{"formula": "Ta2Os", "sg": "P-3m1", "xc": "OFR2", "energy of formation [eV/atom]": -0.18}
{"formula": "Ni3Ge", "sg": "Fm-3m", "xc": "r2SCAN meta-GGA", "density of states within about 0.2 eV of the Fermi level [states/eV per atom]": 0.672, "mean Fermi velocity [10⁵ m/s]": 4.629}
{"formula": "Si6CSn4Ge", "sg": "P1", "xc": "HSE06 hybrid DFT", "theoretical smallest direct gap [eV]": 0.358}
{"formula": "FeNi", "sg": "Pm-3m", "xc": "vdW-DF-cx", "density of states within about 0.2 eV of the Fermi level [states/eV per atom]": 1.605, "mean Fermi velocity [10⁵ m/s]": 2.572, "spin polarisation near the Fermi level [%]": -79.01, "largest spin moment on one atom [μB]": 2.708, "measured": "Fe0.5Ni0.5 (alloy, Fm-3m): ordered moment = 2.54 μB (single crystal, for Fe, 300 K, disordered, neutron scattering)"}
{"formula": "Li8SnPbO8", "sg": "Amm2", "xc": "GLLB-SC", "hole mass (harmonic mean over directions) [m_e]": 2.061}
{"formula": "InLiS", "sg": "R-3m", "xc": "PET-OMat-S (machine-learned potential)", "lowest optical phonon at the zone centre (negative if imaginary) [cm⁻¹]": -192.5}
{"formula": "TiPt2S2Se4", "sg": "P-3m1", "case": "under biaxial strain of +2% in the (0001) plane, other dimensions fixed", "xc": "rev-vdW-DF2", "density of states within about 0.2 eV of the Fermi level [states/eV per atom]": 0.411, "energy relative to the unstrained cell [meV/atom]": 8.813, "mean in-plane stress, positive in tension [GPa]": 3.456}
{"formula": "CoCu", "sg": "Pm-3m", "case": "10 GPa", "xc": "DFT (PBEsol)", "density of states within about 0.2 eV of the Fermi level [states/eV per atom]": 0.792, "mean Fermi velocity [10⁵ m/s]": 3.454, "spin polarisation near the Fermi level [%]": -71.28, "largest spin moment on one atom [μB]": 1.368, "enthalpy relative to the P-3m1 structure [meV/atom]": 222.7}
{"formula": "Hf2SnS5Se", "sg": "P3m1", "case": "(0001) in-plane biaxial strain of -3%", "xc": "r2SCANh", "theoretical smallest direct gap [eV]": 2.150}
{"formula": "TiMnPd6", "sg": "P4/mmm", "case": "10 GPa", "xc": "r2SCAN meta-GGA", "transverse speed of sound in a polycrystal [km/s]": 2.773, "elastic Debye temperature [K]": 383.6}
{"formula": "Mn3FeCo12", "sg": "Im-3m", "case": "using the Mn3FeIr12 cell parameters", "xc": "PBEsol+DMFT", "largest lasting moment of a d shell in the paramagnet [μB]": 3.715, "largest instantaneous moment of a d shell [μB]": 3.840}
{"formula": "La4Ga3FeO12", "sg": "P-1", "xc": "rMS-RPBEl", "remark": "doubtful: it includes the strain energy of another functional's geometry", "energy of formation [eV/atom]": -2.49}
{"formula": "Cu2CdSiS2Te2", "sg": "C2", "xc": "DFT (PBEsol)", "energy of formation [eV/atom]": -0.32}
{"formula": "PdSn3", "sg": "Pmmn", "case": "-1% biaxial strain in the (001) plane", "xc": "DFT (PBEsol)", "remark": "doubtful: the k-mesh, or the interpolation on it, may be too coarse", "density of states within about 0.2 eV of the Fermi level [states/eV per atom]": 0.473}
{"formula": "ScAuAg", "sg": "P4/mmm", "xc": "r2SCAN meta-GGA", "lattice constant a [Å]": 3.543, "lattice constant c [Å]": 8.815, "density [g/cm³]": 10.50, "mean distance to the nearest neighbour [Å]": 2.898}
{"formula": "HfCo2Ni2Al3", "sg": "P-4m2", "xc": "MACE-MPA-0 (machine-learned potential)", "energy of formation [eV/atom]": -0.57}
{"formula": "Mo2Ru3", "sg": "I4/mmm", "xc": "DFT-LDA", "density of states within about 0.2 eV of the Fermi level [states/eV per atom]": 1.242}
{"formula": "Mg3Cd3Se5Te", "sg": "P3m1", "xc": "DFT (PBEsol)", "volume [Å³/atom]": 28.1}
{"formula": "Ti3NbAl2", "sg": "P4/mmm", "xc": "r2SCAN-L", "energy of formation [eV/atom]": -0.28}
{"formula": "Mg2TaS3", "sg": "P-3m1", "xc": "r2SCAN meta-GGA", "elastic constant C33 [GPa]": 169.9, "elastic constant C44 [GPa]": 78.07, "Poisson's ratio (Hill average)": 0.271, "longitudinal speed of sound in a polycrystal [km/s]": 5.875, "transverse speed of sound in a polycrystal [km/s]": 3.293, "elastic Debye temperature [K]": 428.0}
{"formula": "ScInC3N6", "sg": "Cm", "xc": "vdW-DF-cx", "mean electron mass [m_e]": 1.24}
{"formula": "ScPb2TaO6", "sg": "P4/mmm", "case": "4 GPa", "xc": "HSE06 hybrid DFT", "theoretical band gap [eV]": 3.12}
{"formula": "C3H9ISn", "sg": "P21/m", "xc": "HLE17", "remark": "doubtful", "hole mass (harmonic mean over directions) [m_e]": 4.928}
{"formula": "lithium scandate (LiScO2)", "sg": "R-3m", "xc": "TASK", "theoretical smallest direct gap [eV]": 6.219}
{"formula": "ZnInPO", "sg": "Pmc21", "xc": "r2SCAN meta-GGA", "longest distance from P to its first shell of neighbours [Å]": 2.522}
{"formula": "C14H12O8S4", "sg": "P-1", "xc": "r2SCAN+D4", "hole mass (harmonic mean over directions) [m_e]": 2.220}
{"formula": "TiSe5", "sg": "Cmcm", "case": "(010) in-plane biaxial strain of +2.4%", "xc": "rev-vdW-DF2", "volume [Å³/atom]": 25.2}
{"formula": "LiCrSe2", "sg": "P-3m1", "xc": "TASK", "theoretical band gap [eV]": 0.93}
{"formula": "AgH2OCl", "sg": "Pmma", "case": "+2% biaxial strain in the (001) plane, other dimensions held", "xc": "r2SCAN meta-GGA", "mean electron mass [m_e]": 0.39}
{"formula": "C3H3BrN2O3", "sg": "P21/m", "case": "+1% biaxial strain in the (001) plane, other dimensions held", "xc": "HSE06+D3", "mean distance to the nearest neighbour [Å]": 1.270, "shortest distance from N to its first shell of neighbours [Å]": 1.221, "longest distance from N to its first shell of neighbours [Å]": 1.378}
{"formula": "Mg2La3Sn", "sg": "Cmmm", "xc": "DFT (PBEsol)", "density of states within about 0.2 eV of the Fermi level [states/eV per atom]": 0.958}
{"formula": "MnNi5", "sg": "P-62m", "case": "(0001) in-plane biaxial strain of -1.5%", "xc": "mBEEF", "density of states within about 0.2 eV of the Fermi level [states/eV per atom]": 0.750, "spin polarisation near the Fermi level [%]": -60.27, "largest spin moment on one atom [μB]": 3.557}